Calculated properties

Formula, Symmetry, System, Method, Remark, Result
"indium zinc oxide (amorphous, 1 In per 3 Zn)", -, "Zn atom (bonded to 4 O; 2.86 Å from the defect) at interstitial H (charge +1; as a hydroxyl; nearest metals Zn at 2.3 Å, Zn at 2.4 Å, In at 2.7 Å, Zn at 2.9 Å and Zn at 3.2 Å)", r2SCAN meta-GGA, such values missed their lab check; a learned potential made the glass; includes a lasting rearrangement of the glass, ⁶⁷Zn C_Q 11.3 MHz; asymmetry parameter of the nuclear quadrupole interaction 0.42
"fluorinated β-Ga2O3(010), with 11.6 F per nm²", -, "ligand transfer F* + CCl4 → Cl* + CFCl3, which hands Cl to a top Ga atom (originally bonded to 3 F and 2 O), 1.37 nm² cell", r²SCAN+rVV10, "not checked against measurements; the ligand ends on another atom; the surface is metastable, as it has a lower form", ΔE from the most strongly bound state found to the isolated products 0.66 eV
"indium zinc oxide (amorphous, 1 In per 2 Zn)", -, "O atom (bonded to 2 In and 2 Zn; 2.97 Å from the defect) at an O vacancy (charge +2; the missing O was bonded to 2 In and 2 Zn; nearest metals Zn at 2.1 Å, Zn at 2.3 Å, In at 2.4 Å, In at 2.4 Å and Zn at 2.8 Å)", HSE06 on r²SCAN geometries, such values missed their lab check; a learned potential made the glass; includes a lasting rearrangement of the glass, ¹⁷O quadrupolar coupling constant C_Q -2.33 MHz
GaAs, F-43m, "F_i at the As core of the full 60° dislocation, Burgers vector 1/2⟨110⟩, line along ⟨110⟩, glide plane (111), core structure: glide set, with a 5/7 ring and a single period, one defect per 16.0 Å of line", HSE06 on r²SCAN geometries, "the same calculation in r2SCAN missed its lab check in Si; includes the potential of a charged line, which depends on the cell", "binding energy to the dislocation (positive = attractive) for a mid-gap Fermi level, charge state +1 at the core and -1 in the bulk 0.83 eV; E_b to the dislocation (q = -1, E_b > 0 attractive) 0.49 eV"